Calculated properties

Compound & Symmetry & Case & Theory & Calculated energy band gap [eV] \\
\hline
Al3InSb2Bi2 & Fmm2 & - & PBE+D3 & 0.00 \\
PtNiAl2 & I4/mmm & (100) surface plane, 6.2 Å thick film & LDA & 0.00 \\
SbNbTe4 & Pmn2_1 & atomically thin sheet, 2L & GGA-PBEsol & 0.00 \\
D022 vanadium trialuminide & - & (100) surface plane, 5.6 Å thick film & GGA-PBEsol & 0.00 \\